Simulation summary

DFT-HSE06 gives a La–La defect pair (La_Ca–La_Ca) in cubic CaF2 (most stable configuration of each charge state) (remark: the spin is unsure; the supercell may bias an open shell's anisotropy; not checked against measurements) a transition level above the valence band top at a hydrostatic volume change of -1.5% (+1/0) of 7.981 eV, a transition level above the valence band top at a hydrostatic volume change of +1.5% (+1/0) of 7.943 eV, a transition level above the valence band top at -2% biaxial strain in the (001) plane in the most favourable orientation (+1/0) of 7.832 eV, a transition level above the valence band top at +2% biaxial strain in the (001) plane in the most favourable orientation (+1/0) of 7.757 eV, a transition level above the valence band top at -1% strain under uniaxial stress along [110] in the most favourable orientation (+1/0) of 7.929 eV and a transition level above the valence band top at +1% strain under uniaxial stress along [110] in the most favourable orientation (+1/0) of 7.939 eV.
DFT-HSE06 predicts that a Si monovacancy (V_Si) in Si2N2O (Cmc2_1, no. 36) (most stable configuration of each charge state) (remark: a doubtful state; the supercell may bias an open shell's anisotropy; not checked against measurements) has a transition level above the valence band top at a hydrostatic volume change of -1.5% (+1/0) of 1.238 eV, a transition level above the valence band top at a hydrostatic volume change of +1.5% (+1/0) of 1.228 eV, a transition level above the valence band top at -2% biaxial strain in the (001) plane (+1/0) of 1.309 eV, a transition level above the valence band top at +2% biaxial strain in the (001) plane (+1/0) of 1.239 eV, a transition level above the valence band top at -1% strain under uniaxial stress along [100] (+1/0) of 1.265 eV and a transition level above the valence band top at +1% strain under uniaxial stress along [100] (+1/0) of 1.194 eV.
DFT-HSE06 gives P on Se's site in zinc-blende ZnSe (F-43m) (in its lowest form at each charge) (remark: not checked against measurements) a transition level above the valence band top at a hydrostatic volume change of -1.5% (0/-1) of 0.350 eV, a transition level above the valence band top at -2% biaxial strain in the (001) plane in the most favourable orientation (0/-1) of 0.347 eV and a transition level above the valence band top at -1% strain under uniaxial stress along [110] in the most favourable orientation (0/-1) of 0.342 eV.
DFT-HSE06 predicts that Au replacing Zn (Au_Zn) in ZnO (most stable configuration of each charge state) (remark: not checked against measurements) has a transition level above the valence band top at a hydrostatic volume change of -1.5% (0/-1) of 1.561 eV, a transition level above the valence band top at a hydrostatic volume change of +1.5% (0/-1) of 1.507 eV, a transition level above the valence band top at +2% biaxial strain in the (001) plane (0/-1) of 1.581 eV, a transition level above the valence band top at -1% strain under uniaxial stress along [100] in the most favourable orientation (0/-1) of 1.524 eV and a transition level above the valence band top at +1% strain under uniaxial stress along [100] in the most favourable orientation (0/-1) of 1.552 eV.
DFT-HSE06 predicts that a vacancy–Hf defect pair (V_N–Hf_Al) in AlN (most stable configuration of each charge state) (remark: not checked against measurements) has a transition level above the valence band top at a hydrostatic volume change of -1.5% (+1/0) of 3.366 eV, a transition level above the valence band top at a hydrostatic volume change of +1.5% (+1/0) of 3.348 eV, a transition level above the valence band top at -2% biaxial strain in the (001) plane (+1/0) of 3.449 eV, a transition level above the valence band top at +2% biaxial strain in the (001) plane (+1/0) of 3.253 eV, a transition level above the valence band top at -1% strain under uniaxial stress along [100] in the most favourable orientation (+1/0) of 3.380 eV and a transition level above the valence band top at +1% strain under uniaxial stress along [100] in the most favourable orientation (+1/0) of 3.339 eV.
DFT-HSE06 gives a Zr–La defect pair (Zr_Al–La_Al) in alpha-Al2O3 (most stable configuration of each charge state) (remark: the supercell may bias an open shell's anisotropy; its two charges lie on unlike sites or axes; not checked against measurements) a transition level above the valence band top at a hydrostatic volume change of -1.5% (0/-1) of 7.100 eV, a transition level above the valence band top at a hydrostatic volume change of +1.5% (0/-1) of 6.943 eV, a transition level above the valence band top at -2% biaxial strain in the (001) plane (0/-1) of 6.844 eV, a transition level above the valence band top at +2% biaxial strain in the (001) plane (0/-1) of 6.938 eV, a transition level above the valence band top at -1% strain under uniaxial stress along [100] in the most favourable orientation (0/-1) of 6.972 eV and a transition level above the valence band top at +1% strain under uniaxial stress along [100] in the most favourable orientation (0/-1) of 6.959 eV.
DFT-HSE06 predicts that a P–Mg defect pair (P_In–Mg_In) in InP (most stable configuration of each charge state) has a transition level above the valence band top at a hydrostatic volume change of -1.5% (0/-1) of 1.286 eV, a transition level above the valence band top at -2% biaxial strain in the (001) plane in the most favourable orientation (0/-1) of 1.229 eV, a transition level above the valence band top at -1% strain under uniaxial stress along [110] in the most favourable orientation (0/-1) of 1.238 eV and a transition level above the valence band top at +1% strain under uniaxial stress along [110] in the most favourable orientation (0/-1) of 1.263 eV.
DFT-HSE06 gives a vacancy–Ti defect pair (V_O–Ti_Hf) in HfSiO4 (I4_1/amd, no. 141) (most stable configuration of each charge state) (remark: the supercell may bias an open shell's anisotropy; not checked against measurements) a transition level above the valence band top at a hydrostatic volume change of -1.5% (+1/0) of 3.618 eV, a transition level above the valence band top at a hydrostatic volume change of +1.5% (+1/0) of 4.044 eV, a transition level above the valence band top at -2% biaxial strain in the (001) plane (+1/0) of 3.460 eV, a transition level above the valence band top at -1% strain under uniaxial stress along [100] in the most favourable orientation (+1/0) of 3.828 eV and a transition level above the valence band top at +1% strain under uniaxial stress along [100] in the most favourable orientation (+1/0) of 4.002 eV.
DFT-HSE06 gives a Cu–In defect pair (Cu_i–In_Hf) in monoclinic HfO2 (most stable configuration of each charge state) (remark: the supercell may bias an open shell's anisotropy; not checked against measurements) a transition level above the valence band top at a hydrostatic volume change of -1.5% (+1/0) of 2.821 eV, a transition level above the valence band top at a hydrostatic volume change of +1.5% (+1/0) of 2.834 eV, a transition level above the valence band top at -2% biaxial strain in the (001) plane (+1/0) of 2.796 eV, a transition level above the valence band top at +2% biaxial strain in the (001) plane (+1/0) of 2.850 eV, a transition level above the valence band top at -1% strain under uniaxial stress along [100] (+1/0) of 2.818 eV and a transition level above the valence band top at +1% strain under uniaxial stress along [100] (+1/0) of 2.838 eV.
DFT-HSE06 gives a Ga–Be defect pair (Ga_Si–Be_Si) in 4H-SiC (most stable configuration of each charge state) (remark: the spin is unsure; not checked against measurements) a transition level above the valence band top at a hydrostatic volume change of -1.5% (0/-1) of 0.361 eV, a transition level above the valence band top at a hydrostatic volume change of +1.5% (0/-1) of 0.351 eV, a transition level above the valence band top at +2% biaxial strain in the (001) plane (0/-1) of 0.227 eV, a transition level above the valence band top at -1% strain under uniaxial stress along [100] in the most favourable orientation (0/-1) of 0.282 eV and a transition level above the valence band top at +1% strain under uniaxial stress along [100] in the most favourable orientation (0/-1) of 0.305 eV.
DFT-HSE06 gives a vacancy–Sn defect pair (V_Ga–Sn_Ga) in GaN (most stable configuration of each charge state) (remark: not checked against measurements) a transition level above the valence band top at a hydrostatic volume change of -1.5% (-1/-2) of 1.983 eV, a transition level above the valence band top at a hydrostatic volume change of +1.5% (-1/-2) of 1.957 eV, a transition level above the valence band top at -2% biaxial strain in the (001) plane (-1/-2) of 1.991 eV, a transition level above the valence band top at +2% biaxial strain in the (001) plane (-1/-2) of 1.812 eV, a transition level above the valence band top at -1% strain under uniaxial stress along [100] in the most favourable orientation (-1/-2) of 1.948 eV and a transition level above the valence band top at +1% strain under uniaxial stress along [100] in the most favourable orientation (-1/-2) of 1.946 eV.
DFT-HSE06 predicts that a H–Mg defect pair (H_i–Mg_C) in cubic diamond (C) (most stable configuration of each charge state) (remark: the spin is unsure) has a transition level above the valence band top at a hydrostatic volume change of -1.5% (+1/0) of 1.144 eV, a transition level above the valence band top at a hydrostatic volume change of +1.5% (+1/0) of 1.171 eV, a transition level above the valence band top at +2% biaxial strain in the (001) plane in the most favourable orientation (+1/0) of 0.866 eV, a transition level above the valence band top at -1% strain under uniaxial stress along [110] in the most favourable orientation (+1/0) of 1.044 eV and a transition level above the valence band top at +1% strain under uniaxial stress along [110] in the most favourable orientation (+1/0) of 1.065 eV.
DFT-HSE06 predicts that a Nb–N defect pair (Nb_Sn–N_O) in rutile SnO2 (most stable configuration of each charge state) (remark: the pair may not be bound; the supercell may bias an open shell's anisotropy; its two charges lie on unlike sites or axes; not checked against measurements) has a transition level above the valence band top at a hydrostatic volume change of -1.5% (+1/0) of 1.378 eV, a transition level above the valence band top at a hydrostatic volume change of +1.5% (+1/0) of 1.415 eV, a transition level above the valence band top at -2% biaxial strain in the (001) plane (+1/0) of 1.339 eV, a transition level above the valence band top at +2% biaxial strain in the (001) plane (+1/0) of 1.463 eV, a transition level above the valence band top at -1% strain under uniaxial stress along [100] (+1/0) of 1.393 eV and a transition level above the valence band top at +1% strain under uniaxial stress along [100] (+1/0) of 1.405 eV.
DFT-HSE06 gives an O–Sn defect pair (O_i–Sn_In) in bixbyite In2O3 (most stable configuration of each charge state) (remark: not checked against measurements) a transition level above the valence band top at a hydrostatic volume change of -1.5% (+1/-1) of 2.060 eV, a transition level above the valence band top at a hydrostatic volume change of +1.5% (+1/-1) of 2.074 eV, a transition level above the valence band top at -2% biaxial strain in the (001) plane in the most favourable orientation (+1/-1) of 2.062 eV, a transition level above the valence band top at +2% biaxial strain in the (001) plane in the most favourable orientation (+1/-1) of 2.074 eV, a transition level above the valence band top at -1% strain under uniaxial stress along [110] in the most favourable orientation (+1/-1) of 2.060 eV and a transition level above the valence band top at +1% strain under uniaxial stress along [110] in the most favourable orientation (+1/-1) of 2.075 eV.
DFT-HSE06 predicts that a F–Be defect pair (F_O–Be_Ga) in monoclinic Ga2O3 (most stable configuration of each charge state) (remark: the supercell may bias an open shell's anisotropy; not checked against measurements) has a transition level above the valence band top at a hydrostatic volume change of -1.5% (+1/0) of 0.461 eV, a transition level above the valence band top at a hydrostatic volume change of +1.5% (+1/0) of 0.506 eV, a transition level above the valence band top at -2% biaxial strain in the (001) plane (+1/0) of 0.226 eV, a transition level above the valence band top at +2% biaxial strain in the (001) plane (+1/0) of 0.672 eV, a transition level above the valence band top at -1% strain under uniaxial stress along [100] (+1/0) of 0.438 eV and a transition level above the valence band top at +1% strain under uniaxial stress along [100] (+1/0) of 0.531 eV.
DFT-HSE06 predicts that Sb replacing Ga (Sb_Ga) in CuAu-type InGaAs2 (chemically ordered alloy, most stable configuration at every charge state) (remark: not checked against measurements) has a transition level above the valence band top at a hydrostatic volume change of -1.5% (+2/+1) of 0.527 eV, a transition level above the valence band top at a hydrostatic volume change of +1.5% (+2/+1) of 0.507 eV, a transition level above the valence band top at -2% biaxial strain in the (001) plane (+2/+1) of 0.480 eV, a transition level above the valence band top at -1% strain under uniaxial stress along [100] of the tetragonal cell (+2/+1) of 0.459 eV and a transition level above the valence band top at +1% strain under uniaxial stress along [100] of the tetragonal cell (+2/+1) of 0.473 eV.
DFT-HSE06 predicts that Ge replacing Cd (Ge_Cd) in CdTe (most stable configuration of each charge state) (remark: not checked against measurements) has a transition level above the valence band top at a hydrostatic volume change of -1.5% (+1/0) of 0.734 eV, a transition level above the valence band top at a hydrostatic volume change of +1.5% (+1/0) of 0.706 eV, a transition level above the valence band top at -2% biaxial strain in the (001) plane (+1/0) of 0.673 eV, a transition level above the valence band top at +2% biaxial strain in the (001) plane (+1/0) of 0.612 eV, a transition level above the valence band top at -1% strain under uniaxial stress along [110] (+1/0) of 0.682 eV and a transition level above the valence band top at +1% strain under uniaxial stress along [110] (+1/0) of 0.691 eV.
DFT-HSE06 predicts that Ni replacing Ga (Ni_Ga) in GaP (most stable configuration of each charge state) (remark: the spin is unsure; not checked against measurements) has a transition level above the valence band top at a hydrostatic volume change of -1.5% (0/-1) of 0.369 eV, a transition level above the valence band top at a hydrostatic volume change of +1.5% (0/-1) of 0.338 eV, a transition level above the valence band top at -2% biaxial strain in the (001) plane in the most favourable orientation (0/-1) of 0.271 eV, a transition level above the valence band top at +2% biaxial strain in the (001) plane in the most favourable orientation (0/-1) of 0.153 eV, a transition level above the valence band top at -1% strain under uniaxial stress along [110] in the most favourable orientation (0/-1) of 0.285 eV and a transition level above the valence band top at +1% strain under uniaxial stress along [110] in the most favourable orientation (0/-1) of 0.281 eV.
DFT-HSE06 predicts that Sb on Ge's site next to a vacancy of Ge in diamond-cubic Ge (Fd-3m) (in its lowest form at each charge) (remark: the spin is unsure) has a transition level above the valence band top at a hydrostatic volume change of -1.5% (0/-1) of 0.185 eV, a transition level above the valence band top at a hydrostatic volume change of +1.5% (0/-1) of 0.179 eV, a transition level above the valence band top at -2% biaxial strain in the (001) plane in the most favourable orientation (0/-1) of 0.228 eV, a transition level above the valence band top at +2% biaxial strain in the (001) plane in the most favourable orientation (0/-1) of 0.057 eV, a transition level above the valence band top at -1% strain under uniaxial stress along [110] in the most favourable orientation (0/-1) of 0.201 eV and a transition level above the valence band top at +1% strain under uniaxial stress along [110] in the most favourable orientation (0/-1) of 0.147 eV.